First-principles data

Calculations on an O atom (bonded to 1 In and 3 Zn; to 3 Zn without the defect; 3.70 Å from the defect) at interstitial H (charge +1; as a hydroxyl; nearest metals Zn at 2.5 Å, In at 2.6 Å, In at 2.7 Å, In at 3.1 Å and Ga at 3.2 Å) in In-Ga-Zn oxide (amorphous, 5:1:6 metal atomic ratio) with r²SCAN (remark: not checked against measurements; a learned potential made the glass; without the cell's charged background, about 0.2 eV higher per unit of positive charge; with the core hole its sign may differ) yield an initial-state O 1s core-level binding energy shift relative to the O average in the defect-free film of 0.73 eV and an initial-state chemical shift of the O 1s XPS binding energy from the same atom's defect-free value of 0.55 eV.

With r²SCAN, we obtain for an O atom (bonded to 2 In and 2 Zn; 2.79 Å from the defect) at an O vacancy holding one H (charge -1; as H on metal; the missing O was bonded to 2 Ga and 1 Zn; nearest metals Zn at 1.7 Å, Ga at 1.8 Å, Ga at 2.6 Å, Zn at 2.9 Å and In at 3.2 Å) in In-Ga-Zn oxide (amorphous, 2:1:2 metal atomic ratio) (remark: not checked against measurements; a learned potential made the glass; it may ionize in a larger cell; metals trap two of the electrons, and in HSE06 such forms are almost never as stable as charge +1; includes a lasting rearrangement of the glass; without the cell's charged background, about 0.2 eV higher per unit of positive charge; with the core hole its sign may differ) an initial-state O 1s core-level binding energy shift relative to the O average in the defect-free film of 0.42 eV and an initial-state chemical shift of the O 1s XPS binding energy from the same atom's defect-free value of 0.34 eV.

Calculations on an O atom (bonded to 1 In, 1 Ga and 2 Zn; 3.14 Å from the defect) at an O vacancy holding two H (charge +2; as one H on metal and a hydroxyl; the missing O was bonded to 2 In, 1 Ga and 1 Zn; nearest metals Ga at 1.9 Å, Zn at 2.1 Å, In at 2.3 Å, In at 2.5 Å and Zn at 3.3 Å) in amorphous InGaZnO4 cooled from the melt at 3 K/ps with r²SCAN (remark: not checked against measurements; a learned potential made the glass; without the cell's charged background, about 0.2 eV higher per unit of positive charge; with the core hole its sign may differ) yield an initial-state O 1s core-level binding energy shift relative to the O average in the defect-free film of 0.46 eV and an initial-state chemical shift of the O 1s XPS binding energy from the same atom's defect-free value of 0.47 eV.

Calculations on an O atom (bonded to 4 In; 3.05 Å from the defect) at an O vacancy (charge +2; the missing O was bonded to 3 In; nearest metals In at 2.3 Å, In at 2.3 Å, In at 2.5 Å, In at 3.1 Å and In at 3.2 Å) in In-Ga-Zn oxide (amorphous, 10:1:1 metal atomic ratio) with r²SCAN (remark: not checked against measurements; a learned potential made the glass; without the cell's charged background, about 0.2 eV higher per unit of positive charge; with the core hole its sign may differ) yield an initial-state O 1s core-level binding energy shift relative to the O average in the defect-free film of 0.11 eV and an initial-state chemical shift of the O 1s XPS binding energy from the same atom's defect-free value of -0.03 eV.

With r²SCAN, we obtain for an O atom (bonded to 2 In and 2 Zn; 3.17 Å from the defect) at an O vacancy holding one H (charge -1; as H on metal; the missing O was bonded to 1 In and 3 Zn; nearest metals Zn at 1.5 Å, Zn at 2.0 Å, Zn at 2.1 Å, In at 2.1 Å and In at 3.5 Å) in amorphous In-Zn oxide (In:Zn = 1:3) (remark: not checked against measurements; a learned potential made the glass; it may ionize in a larger cell; metals trap two of the electrons, and in HSE06 such forms are almost never as stable as charge +1; without the cell's charged background, about 0.2 eV higher per unit of positive charge; with the core hole its sign may differ) an initial-state O 1s core-level binding energy shift relative to the O average in the defect-free film of 0.13 eV and an initial-state chemical shift of the O 1s XPS binding energy from the same atom's defect-free value of 0.15 eV.

With r²SCAN, we obtain for an O atom (bonded to 2 In and 2 Zn; 3.07 Å from the defect) at interstitial H (charge -1; as H on metal; nearest metals Zn at 1.6 Å, In at 2.1 Å, In at 2.3 Å, Zn at 2.6 Å and Zn at 3.1 Å) in a-InZnO (In:Zn = 1:1) (remark: not checked against measurements; a learned potential made the glass; usually not the lowest form at this charge; includes a lasting rearrangement of the glass; without the cell's charged background, about 0.2 eV higher per unit of positive charge; with the core hole its sign may differ) an initial-state O 1s core-level binding energy shift relative to the O average in the defect-free film of -0.03 eV and an initial-state chemical shift of the O 1s XPS binding energy from the same atom's defect-free value of 0.14 eV.

With r²SCAN, we obtain for an O atom (bonded to 2 In, 1 Ga and 1 Zn; 2.88 Å from the defect) at interstitial H (charge +1; as a hydroxyl; nearest metals In at 2.5 Å, Ga at 2.7 Å, In at 2.7 Å, In at 2.8 Å and In at 3.1 Å) in amorphous In-Ga-Zn oxide (In:Ga:Zn = 2:1:1) (remark: not checked against measurements; a learned potential made the glass; without the cell's charged background, about 0.2 eV higher per unit of positive charge; with the core hole its sign may differ) an initial-state O 1s core-level binding energy shift relative to the O average in the defect-free film of 0.48 eV and an initial-state chemical shift of the O 1s XPS binding energy from the same atom's defect-free value of 0.09 eV.

Calculations on an O atom (bonded to 2 Ga and 2 Zn; 3.13 Å from the defect) at interstitial H (charge -1; as H on metal; nearest metals Ga at 1.5 Å, Zn at 2.2 Å, Zn at 2.3 Å, Zn at 2.9 Å and Zn at 3.4 Å) in amorphous Ga-Zn oxide (Ga:Zn = 1:2) with r²SCAN (remark: not checked against measurements; a learned potential made the glass; usually not the lowest form at this charge; without the cell's charged background, about 0.2 eV higher per unit of positive charge; with the core hole its sign may differ) yield an initial-state O 1s core-level binding energy shift relative to the O average in the defect-free film of 0.76 eV and an initial-state chemical shift of the O 1s XPS binding energy from the same atom's defect-free value of 0.12 eV.

With r²SCAN, we obtain for an O atom (bonded to 2 In and 2 Zn; 3.81 Å from the defect) at an O vacancy (charge +2; the missing O was bonded to 3 In; nearest metals In at 2.1 Å, In at 2.2 Å, In at 2.3 Å, In at 3.2 Å and In at 3.3 Å) in amorphous In-Ga-Zn oxide (In:Ga:Zn = 3:1:1) (remark: not checked against measurements; a learned potential made the glass; without the cell's charged background, about 0.2 eV higher per unit of positive charge; with the core hole its sign may differ) an initial-state O 1s core-level binding energy shift relative to the O average in the defect-free film of -0.09 eV and an initial-state chemical shift of the O 1s XPS binding energy from the same atom's defect-free value of 0.17 eV.

With r²SCAN, we obtain for an O atom (bonded to 4 In; 3.17 Å from the defect) at interstitial H (charge -1; as a hydroxyl; nearest metals In at 2.3 Å, Zn at 2.4 Å, In at 2.6 Å, In at 2.7 Å and In at 3.4 Å) in In-Ga-Zn oxide (amorphous, 4:1:1 metal atomic ratio) (remark: not checked against measurements; a learned potential made the glass; it may ionize in a larger cell; metals trap two of the electrons, and in HSE06 such forms are almost never as stable as charge +1; includes a lasting rearrangement of the glass; without the cell's charged background, about 0.2 eV higher per unit of positive charge; with the core hole its sign may differ) an initial-state O 1s core-level binding energy shift relative to the O average in the defect-free film of -0.22 eV and an initial-state chemical shift of the O 1s XPS binding energy from the same atom's defect-free value of 0.09 eV.

Calculations on an O atom (bonded to 1 Ga and 3 Zn; 3.55 Å from the defect) at interstitial H (charge -1; as a hydroxyl; nearest metals Zn at 2.4 Å, Ga at 2.4 Å, Zn at 2.6 Å, Ga at 2.9 Å and Zn at 3.2 Å) in amorphous In-Ga-Zn oxide (In:Ga:Zn = 1:3:6) with r²SCAN (remark: not checked against measurements; a learned potential made the glass; it may ionize in a larger cell; metals trap two of the electrons, and in HSE06 such forms are almost never as stable as charge +1; without the cell's charged background, about 0.2 eV higher per unit of positive charge; with the core hole its sign may differ) yield an initial-state O 1s core-level binding energy shift relative to the O average in the defect-free film of -0.51 eV and an initial-state chemical shift of the O 1s XPS binding energy from the same atom's defect-free value of -0.64 eV.

Calculations on an O atom (bonded to 3 Ga; 2.80 Å from the defect) at an O vacancy (charge +2; the missing O was bonded to 3 Ga; nearest metals Ga at 1.9 Å, Ga at 1.9 Å, Ga at 2.4 Å, Zn at 2.7 Å and Zn at 3.1 Å) in In-Ga-Zn oxide (amorphous, 1:3:2 metal atomic ratio) with r²SCAN (remark: not checked against measurements; a learned potential made the glass; without the cell's charged background, about 0.2 eV higher per unit of positive charge; with the core hole its sign may differ) yield an initial-state O 1s core-level binding energy shift relative to the O average in the defect-free film of 0.15 eV and an initial-state chemical shift of the O 1s XPS binding energy from the same atom's defect-free value of 0.48 eV.

Calculations on an O atom (bonded to 1 In and 3 Zn; 3.16 Å from the defect) at interstitial H (charge +1; as a hydroxyl; nearest metals Zn at 2.5 Å, Zn at 2.5 Å, Zn at 2.5 Å, Zn at 2.6 Å and Zn at 2.7 Å) in a-InZnO (In:Zn = 1:5) with r²SCAN (remark: not checked against measurements; a learned potential made the glass; without the cell's charged background, about 0.2 eV higher per unit of positive charge; with the core hole its sign may differ) yield an initial-state O 1s core-level binding energy shift relative to the O average in the defect-free film of 0.24 eV and an initial-state chemical shift of the O 1s XPS binding energy from the same atom's defect-free value of 0.10 eV.

Calculations on an O atom (bonded to 2 In and 2 Zn; 3.00 Å from the defect) at an O vacancy (charge +2; the missing O was bonded to 1 In, 1 Ga and 2 Zn; nearest metals Zn at 2.1 Å, Zn at 2.1 Å, In at 2.4 Å, Ga at 2.6 Å and In at 3.0 Å) in In-Ga-Zn oxide (amorphous, 2:1:3 metal atomic ratio) with r²SCAN (remark: not checked against measurements; a learned potential made the glass; without the cell's charged background, about 0.2 eV higher per unit of positive charge; with the core hole its sign may differ) yield an initial-state O 1s core-level binding energy shift relative to the O average in the defect-free film of -0.02 eV and an initial-state chemical shift of the O 1s XPS binding energy from the same atom's defect-free value of 0.30 eV.

Calculations on an O atom (bonded to 3 Ga; to 4 Ga without the defect; 2.93 Å from the defect) at an O vacancy (charge +2; the missing O was bonded to 3 Ga; nearest metals Ga at 2.4 Å, Ga at 2.4 Å, Ga at 3.0 Å, Ga at 3.2 Å and Ga at 3.5 Å) in Ga2O3 in the amorphous phase with r²SCAN (remark: not checked against measurements; a learned potential made the glass; includes a lasting rearrangement of the glass; without the cell's charged background, about 0.2 eV higher per unit of positive charge; with the core hole its sign may differ) yield an initial-state O 1s core-level binding energy shift relative to the O average in the defect-free film of 0.34 eV and an initial-state chemical shift of the O 1s XPS binding energy from the same atom's defect-free value of -0.07 eV.

Calculations on an O atom (bonded to 3 In; 3.36 Å from the defect) at an O vacancy (charge 0; the missing O was bonded to 3 In; nearest metals In at 1.8 Å, In at 1.8 Å, In at 2.5 Å, In at 3.4 Å and In at 3.7 Å) in In2O3 in the amorphous phase with r²SCAN (remark: not checked against measurements; a learned potential made the glass; with the core hole its sign may differ) yield an initial-state O 1s core-level binding energy shift relative to the O average in the defect-free film of -0.26 eV and an initial-state chemical shift of the O 1s XPS binding energy from the same atom's defect-free value of 0.01 eV.